Calculated properties

r²SCAN predicts that interstitial H near the a-La2O3/a-SiO2 interface (on the a-La2O3 side, 1.8 Å from interface 2, bonds: 1 O at charge +1, 3 La at charge -1) (remark: one site in one model; a metastable level in HSE06; the H stays a proton, with its electrons on the stack's own atoms; not converged with the cell's size; the same calculation in HSE06 missed its lab check) has a defect level (0/-1) above E_V of a-La2O3 of 1.07 eV.